InSc2YN4 (space group I-4m2, no. 119) / DFT-LDA / directionally averaged hole effective mass (harmonic mean): 0.320 mₑ
Na2AgSb (space group Cmcm), Ge substituting for Sb, 25% Ge / r2SCAN meta-GGA (remark: doubtful: the moment doesn't fit the electron count, so bands are partly filled on this k-mesh) / total spin moment per cell: 0.875 μB / maximum spin magnetic moment on a single atom: 0.200 μB